Computed values

Compound & Symmetry & System & Theory & Remark & Result \\
\hline
CaSrO2 & R-3m, no. 166 & at 6 GPa & PBE & without LO-TO splitting & highest-frequency Γ mode without LO–TO splitting 464 cm^-1 \\
AlB5N3As3 & C2, no. 5 & - & GFN1-xTB (tight binding) & - & wavenumber of the lowest-lying optical phonon at the Brillouin zone centre (negative if imaginary) -120.8 cm^-1 \\
Rb3CsCl3I & Pm-3m & +2% uniaxial strain along [110] & HSE06@PBE & - & calculated smallest direct gap 5.356 eV \\
W5GeSi9 & Fmm2, no. 42 & - & PBE & - & atomic volume 13.9 Å³/atom \\